Ag<sub>2</sub>CaSrAs<sub>2</sub> (11-20) (space group P-3m1, No. 164) (11.1 Å thick) was studied in MS1 (remark: doubtful: the gap is so narrow that the bands may be crossed or inverted), where its calculated minimum vertical band gap equals 0.061 eV.
Zn<sub>3</sub>Y (space group Pnma, No. 62) was studied in BEEF-vdW, where its calculated energy gap equals 0.00 eV.
Within HSE06 hybrid DFT, La<sub>4</sub>Te<sub>3</sub>S (11-20) (space group R-3m, No. 166) (10.9 Å thick) is found to have a work function of 2.59 eV.
Zr<sub>6</sub>GeSb<sub>2</sub> (space group P-62m, No. 189) was studied in PET-OMAD-S (machine-learned potential), where its formation enthalpy equals -0.77 eV per atom.
A substitutional Na impurity at the Hf site (6-fold site) in Hf<sub>3</sub>Si<sub>2</sub> (space group P4/mbm, No. 127) (substitution level 1/18) was studied in r2SCAN-L, where its density of electronic states g(E) within roughly 0.4 eV on either side of the Fermi level equals 0.616 states/eV per atom.
Within r2SCAN meta-GGA, a freestanding sheet of SnGeBi<sub>4</sub>Te<sub>8</sub> is found to have an E<sub>vac</sub> − E<sub>VBM</sub> of 5.11 eV.
ReRb<sub>2</sub>I<sub>6</sub> (111) (space group Fm-3m, No. 225) (13.0 Å thick) was studied in DFT (PBEsol) (remark: not the ground state), where its total magnetic moment per atom equals 0.33 μB/atom.
A substitutional Ga impurity at the Al site (next to 11 Al, 2 Cu, 1 Ir and 1 Ru) in Al<sub>8</sub>Cu<sub>2</sub>IrRu (space group C222, No. 21) (substitution level 1/24) was studied in HSE06 hybrid DFT, where its density of electronic states g(E) within roughly 0.4 eV on either side of the Fermi level equals 0.310 states/eV per atom.
Within LAK, Hg substituting for Al (site 3 of 3) in Co2NiAl5 (space group R-3m) (20% Hg) is found to have a density of electronic states g(E) within roughly 0.4 eV on either side of the Fermi level of 0.507 states/eV per atom, a spin polarization ratio near the Fermi energy of -43.60 %, a total spin moment per cell of 4.443 μB and a highest spin magnetic moment among all atomic sites of 1.887 μB.
A freestanding sheet of AlInSe<sub>3</sub> (space group R3m, No. 160) (layer count 1) was studied in LDA+SOC, where its directionally averaged hole effective mass (harmonic mean) equals 0.352 mₑ.
Cu<sub>2</sub>LaAsP (space group Cmcm, No. 63) was studied in mBEEF (remark: doubtful: it includes the strain energy of another functional's geometry), where its mixing energy relative to LaCu<sub>2</sub>P<sub>2</sub> and LaCu<sub>2</sub>As<sub>2</sub> in the I4/mmm structure equals 2.386 meV atom⁻¹.
A neutral missing Ti atom (site 1 of 2) in AlTi<sub>2</sub>N (space group R3m, No. 160) (28-atom simulation cell) was studied in DFT (PBEsol), where its density of electronic states g(E) within roughly 0.4 eV on either side of the Fermi level equals 0.466 states/eV per atom.
Within SCAN+rVV10, HfP<sub>2</sub>O<sub>6</sub>Cl<sub>2</sub> (space group P-3m1, No. 164) is found to have a formation enthalpy of -2.62 eV per atom.
The (110) surface of FeSi2 (space group Fm-3m) (7.6 Å film) was studied in r2SCAN meta-GGA, where its calculated energy gap equals 0.00 eV. In experiments on bulk FeSi2 (β, Cmce), the band gap is 0.85 eV (direct, approximate).
Within rMS-RPBEl, a neutral Mn-on-Al antisite defect in WMnAl<sub>2</sub>O<sub>8</sub> (space group Cmmm, No. 65) (48-atom cell, chemical potentials of the pure elements) (remark: doubtful: it includes the strain energy of another functional's geometry) is found to have a formation energy E<sub>f</sub> of 3.06 eV.
Within HSE06 hybrid DFT, a neutral missing P atom (site 6 of 6) in Ga<sub>7</sub>P<sub>6</sub>As (space group Cm, No. 8) (28-atom cell, chemical potentials of the pure elements) (remark: doubtful: it includes the strain energy of another functional's geometry) is found to have a formation energy E<sub>f</sub> of 3.76 eV.